Computed values

Nb3MoO8 (space group Cm), (40-1) surface by r2SCAN+U+rVV10 (remark: may be polar) => surface energy per unit area 1.05 J/m^2
NiGeP (space group P21/c) by DFT-r2SCAN => mean atomic volume 14.4 Å^3/atom
tetragonal Be1 Cd4 Te5 (space group No. 82) by derived from HSE06, and from the study of doping limits (r2SCAN+rVV10, against HSE06's band edges) => separation of the n-type and p-type Fermi-level pinning energies 2.15 eV
trigonal Hg1 P1 Sb1 (space group No. 156) by r2SCAN+D4 => interlayer sliding barrier 2.32 meV Å⁻², energy barrier for interlayer sliding at the more resistant gap if two exist 2.32 meV Å⁻²
Zn32PoO16S15 (space group I-4) by r2SCANh => E_form -1.24 eV atom⁻¹
monoclinic Mo1 Ni5 (space group No. 12) by DFT-r2SCAN => mass per unit volume 9.64 g/cm3, formation energy with respect to competing phases 33 meV atom⁻¹, cohesive energy 4.82 eV atom⁻¹, D(E_F) 1.01 per eV per atom
zinc-blende ZnSe (space group No. 216) by an optimally tuned hybrid (PBE-based) => optimally tuned short-range exact-exchange fraction 33.7 %, quadratic spread of the Wannier function used to tune the functional 3.15 Å²
monoclinic O6 S2 Sr1 Zn1 (space group No. 14) by DFT-r2SCAN => mass per unit volume 3.32 g/cm3, formation energy with respect to competing phases 161 meV atom⁻¹, cohesive energy 4.48 eV atom⁻¹
VMo4Si3 (space group I4/mcm), (210) surface by DFT-r2SCAN => work function φ 4.46 eV
monoclinic C1 Hf8 O24 Sr8 (space group No. 6), spin-paired calculation by DFT-r2SCAN => mean atomic volume 13.6 Å^3/atom
rhombohedral Bi1 Ga1 Te2 (space group No. 160) by DFT-r2SCAN => K_0 20 GPa
orthorhombic Bi1 Cu1 Pt1 S2 (space group No. 36) by DFT-r2SCAN => mass per unit volume 8.84 g/cm3, formation energy with respect to competing phases 82 meV atom⁻¹, cohesive energy 3.89 eV atom⁻¹, D(E_F) 0.52 per eV per atom
tetragonal In1 Mg1 Zn2 (space group No. 123), spin-paired calculation by r2SCAN+rVV10 => mass per unit volume 6.20 g/cm3, cohesive energy 1.96 eV atom⁻¹, D(E_F) 0.293 per eV per atom
ScAsS (space group P4/nmm) by r2SCAN+rVV10, harmonic => lowest optical phonon frequency ω_opt(Γ) in r2SCAN (< 0 if imaginary) -225 cm⁻¹, frequency of the top phonon branch at Γ at the r2SCAN level, ignoring LO-TO splitting 285 cm⁻¹, r2SCAN frequency of the softest cell-doubling mode (imaginary shown as negative) -229 cm⁻¹, softest unstable phonon frequency calculated with the r2SCAN functional (negative, or 0 if there is none) -229 cm⁻¹, upper limit of the r2SCAN phonon spectrum 314 cm⁻¹
monoclinic Cd(C4H3O2N2)Cl·H2O (space group No. 14) by r2SCAN+rVV10 => shear modulus μ 12 GPa, Young's modulus E 31 GPa
monoclinic ordered V3Sb0.2P12.8 (space group No. 5) by DFT-r2SCAN => K_0 83 GPa
monoclinic N7 Nb8 O24 P1 Sr16 (space group No. 10) by DFT-r2SCAN => magnetization M 0.00 μ_B/atom
MgZnSi2As4 (space group I-4) by DD-r2SCANH with spin-orbit coupling => DD-r2SCANH minimum direct gap minus fundamental gap 0.00 eV
monoclinic samarium orthoniobate (space group No. 15) by DFT-HSE06 => E_form -3.27 eV atom⁻¹
joséite-A (Bi4TeS2) by r2SCAN+D4 => magnetization M 0.00 μ_B/atom
orthorhombic Al5 Ho1 Ni2 (space group No. 71) by DFT-r2SCAN => E_form -0.60 eV atom⁻¹
monoclinic strontium gallate (space group No. 4) by DFT-r2SCAN => E_form -2.45 eV atom⁻¹
(021)-oriented orthorhombic Al4 Rh2 Sc5 surface (space group No. 55) by DFT-r2SCAN => work function φ 3.52 eV
monoclinic S1 Tl2 Zr4 (space group No. 12) by DFT-r2SCAN => E_form -0.62 eV atom⁻¹
cubic Mo1 Ta2 Ti1 (space group No. 216) by DFT-r2SCAN => E_form 0.01 eV atom⁻¹
cubic Ca1 Pt3 (space group No. 221) by DFT-r2SCAN => mass per unit volume 15.43 g/cm3, formation energy with respect to competing phases 191 meV atom⁻¹, cohesive energy 5.41 eV atom⁻¹, D(E_F) 1.00 per eV per atom
orthorhombic Mg2 N3 Ta1 (space group No. 36) by r2SCAN, with the LDA for the positron => defect-free positron lifetime τ_bulk 168 ps
hexagonal Sc3 Se1 (space group No. 187) by DFT-r2SCAN => shear modulus μ 43 GPa, Young's modulus E 106 GPa
tetragonal Cd1 Ge1 Na2 S4 (space group No. 82) by DFT-HSE06 => E_form -0.89 eV atom⁻¹
LaIn15Sb16 (space group Cm), (043) surface by r2SCAN+rVV10 => surface energy per unit area 0.49 J/m^2
triclinic Bi1 Nb1 O22 Sr4 V6 (space group No. 1) by DFT-r2SCAN => K_0 78 GPa
antiperovskite La3AlN (space group No. 221) by a learned potential, quasi-harmonic to first order, on a structure that the potential relaxed and DFT didn't => MLIP-predicted CLTE at T = 300 K, averaged over the three axes 6.4 10⁻⁶/K, mean linear thermal expansion coefficient from 300 to 1000 K predicted by a machine-learning potential 6.9 10⁻⁶/K, thermodynamic Grüneisen parameter at 300 K computed with a machine-learned interatomic potential 0.97, thermal pressure coefficient at 300 K from a machine-learning potential 1.44 MPa/K, lattice thermal expansion coefficient (1/a)(da/dT) at 300 K with an ML potential 6.4 10⁻⁶/K, coefficient of thermal expansion in the b direction at 300 K calculated with a machine learning interatomic potential 6.4 10⁻⁶/K